First-principles data

amorphous Ga-Zn oxide (Ga:Zn = 5:1), O atom (bonded to 2 Ga and 1 Zn; 2.69 Å from the defect) at an O vacancy holding one H (charge +1; as H on metal; the missing O was bonded to 2 Ga and 1 Zn; nearest metals Ga at 1.6 Å, Zn at 2.3 Å, Ga at 2.8 Å, Ga at 2.8 Å and Ga at 3.2 Å) by HSE06 on r²SCAN geometries (remark: such values missed their lab check; a learned potential made the glass) => ¹⁷O quadrupole coupling C_Q (eQV_zz/h) 4.96 MHz